Formula & Space group & Case & Theory & Electron effective mass m* [m₀] \\
\hline
hexagonal tungsten disulphide & - & - & optB88-vdW & 0.58 \\
Pb2ZrSnO6 (lead zirconium tin oxide) & P4mm & (110) in-plane biaxial strain of +1%, no out-of-plane cell relaxation & PBEsol & 0.41 \\